{"formula": "CoPtNi3Al3", "sg": "Pm, monoclinic", "case": "neutral C in an interstitial position (C_{i}), 24-atom simulation cell", "xc": "MS0", "electronic density of states near the Fermi level (within about 0.4 eV) [states/eV per atom]": 0.485}
{"formula": "Ta2FeB2", "sg": "P4/mbm", "case": "P substituting for B, 1 in 12", "xc": "r²SCAN", "lattice parameter a [Å]": 5.911, "cell length c [Å]": 3.277, "avg. dopant–NN distance [Å]": 1.994, "volumetric strain based on volume per atom [%]": 1.787}
{"formula": "β-yttrium pyrosilicate", "sg": "C2/m, monoclinic", "case": "Nb atom occupying a Si lattice site (NbSi), 1 out of 6", "xc": "AM05", "remark": "doubtful: it includes the strain energy of another functional's geometry", "energy of substitution [eV]": 2.65}
{"formula": "HfPt6Cu", "sg": "P4/mmm", "case": "Zn substituting for Cu, 1 in 4", "xc": "HSE03", "electronic density of states near the Fermi level (within about 0.4 eV) [states/eV per atom]": 0.623}
{"formula": "Sr2Ca2SbBiO", "sg": "I4mm, tetragonal", "case": "As atom occupying a Bi lattice site (AsBi), 1 out of 5", "xc": "HSE", "lattice parameter a [Å]": 4.786, "cell length c [Å]": 17.01, "average bond length at the dopant site (9 nearest neighbors) [Å]": 3.293, "volumetric strain based on volume per atom [%]": -1.536}
{"formula": "NbRu", "sg": "P4/mmm", "xc": "GGA-PBEsol", "calculated E_gap [eV]": 0.00}
{"formula": "Heusler TaCo2Al", "case": "Pd atom occupying a Co lattice site (PdCo), 1 out of 16", "xc": "GGA-PBEsol", "energy of substitution [eV]": 0.51}
{"formula": "Ag3AuO6", "sg": "P1, triclinic", "xc": "HSE", "calculated E_gap [eV]": 1.86}
{"formula": "CuCd2InSe4", "sg": "Cm, monoclinic", "case": "(010) facet, 6.3 Å thick layer", "xc": "HISS", "E_vac − E_CBM [eV]": 3.99}
{"formula": "Sc3Pd2Zn", "case": "film with its surfaces parallel to the (110) planes, slab thickness of about 9 Å", "xc": "r²SCAN", "vacuum work function [eV]": 3.62}
{"formula": "B3 lithium chloride", "case": "Zn atom occupying a Li lattice site (ZnLi), 1 out of 27", "xc": "r²SCAN", "energy of substitution [eV]": 4.02}
{"formula": "LiLuTe2", "sg": "P-3m1, trigonal", "case": "(11-20) facet, 8.4 Å thick layer", "xc": "HSEsol", "E_vac − E_CBM [eV]": 3.39}